First-principles data

We ran ωB97X-D3(BJ) on the gas-phase reaction Ru(C2H5)Cp(CO)2 + Si(OH)(OSiH3)3 → Ru(C2H5)(OH)(CO)2 + Si(OSiH3)3(cyclo[CHCHCHCHCH]) (second reactant: a molecular model of a lone silanol; surface modeled: silica) and found that its d(Ru–O) of the new bond in the first product is 1.95 Å, its MBO of the newly formed Ru–O bond in product 1 is 0.82, its first product's Hirshfeld charge on ruthenium is 0.40 e, its r_Si–C (new bond in product 2) is 1.87 Å, its MBO(Si–C) for the new bond in the second product is 0.98 and its Hirshfeld (stockholder) charge on the reaction-centre Si of the second product is 0.56 e.